Computed values

Within SOGGA, a silicon dopant on a germanium site in spinel GeCu2O4 (1 in 4) is found to have a substitutional energy of -3.0 eV.
A lanthanum dopant on a strontium site in PdSrSb (space group I41md) (1 in 10) was studied in vdW-DF-cx, where its D(E) averaged from about 0.4 eV below to about 0.4 eV above E_F equals 0.442 states/eV per atom.
A gold dopant on a niobium site (5-fold site) in gamma-Nb4N3 (1 in 20) was studied in r2SCAN, where its D(E) averaged from about 0.4 eV below to about 0.4 eV above E_F equals 0.401 states/eV per atom.
The (100) surface of Al5P2Sb3 (space group I-4m2) (8.3 Å film) was studied in r2SCAN, where its calculated E_gap equals 0.9 eV.